Task: estimate the HSE06 hybrid DFT result for the monoclinic PdGeBi (100) surface in C2/m, No. 12 (thickness t = 13.1 Å).
Answer: density of states within about 0.2 eV of the Fermi level 0.320 states/eV per atom

Task: estimate the PET-MAD-S 1.6 (machine-learned potential) result for HfZr5In8 in Cmmm.
Answer: formation energy -0.24 eV per atom

Q: What does SevenNet-0 (machine-learned potential) give for orthorhombic Mg2Ca2SiGe in Imma, No. 74?
A: The formation energy is -0.50 eV per atom.

Q: What does HSE06 hybrid DFT give for a sheet of AlB2N3 in P63/mcm (5 layers)?
A: The computed smallest direct gap is 4.485 eV.

Task: estimate the MACE-MPA-0 (machine-learned potential) result for a Zn-for-Ta substitution in cubic double perovskite TaAlSr2O6 (substitution level 1/4).
Answer: substitution energy 10.88 eV

Q: What does HSE06+D3 give for a sheet of tetragonal VPO5 in P4/nmm, No. 129 (1L nanosheet)?
A: The electron affinity is 5.53 eV.

Task: estimate the r2SCAN meta-GGA result for a neutral Ni vacancy defect (site 3 of 3) in tetragonal InZn4Ni5 in P4/mmm, No. 123 (40-atom supercell).
Answer: density of states within about 0.4 eV of the Fermi level 0.464 states/eV per atom

Q: What does HSE06 hybrid DFT give for a neutral Zn vacancy (site 2 of 4) in MgCoZn12 in C2/m (28-atom cell, from the pure elements) (remark: doubtful: it includes the strain energy of another functional's geometry)?
A: The formation energy is 0.41 eV.

Q: What does r2SCAN meta-GGA give for a Mo-for-W substitution in tetragonal Cr2WNb in P4/mmm, No. 123 (substitution level 1/8)?
A: The substitution energy is 0.08 eV.

Q: What does GFN1-xTB (tight binding) give for orthorhombic W3TaS6Se2 in Pmm2, No. 25?
A: The density of states within about 0.4 eV of the Fermi level is 0.318 states/eV per atom.

Q: What does r2SCAN+SOC give for the (0001) surface of Mg3YCu3 in P63/m (10.9 Å film)?
A: The surface energy is 1.12 J/m².

Q: What does DFT (PBEsol) give for a Bi-for-Pb substitution (site 1 of 2) in orthorhombic Pb3O4 in Pbam, No. 55 (substitution level 1/12) (remark: doubtful: the moment doesn't fit the electron count, so bands are partly filled on this k-mesh)?
A: The net spin moment of the cell is 0.778 μB and the largest spin moment on one atom is 0.123 μB.

Q: What does DFT (PBEsol) give for the (110) surface of PbZrO3 in P21/c (8.7 Å film)?
A: The computed band gap is 2.15 eV.

Q: What does DFT (PBEsol) give for the monoclinic Sc3Te2Se2 (001) surface in C2/m, No. 12 (thickness t = 13.6 Å)?
A: The density of states within about 0.2 eV of the Fermi level is 0.340 states/eV per atom.

Task: estimate the rMS-RPBEl result for the orthorhombic MoTaHf2Si2 (110) surface in Pmc2_1, No. 26 (thickness t = 9.7 Å) (remark: doubtful: it includes the strain energy of another functional's geometry).
Answer: surface energy 2.88 J/m²

Task: estimate the rVV10 result for a Ge-for-N substitution in tetragonal ThNAt in P4/nmm, No. 129 (substitution level 1/8).
Answer: net spin moment of the cell 1 μB and largest spin moment on one atom 0.288 μB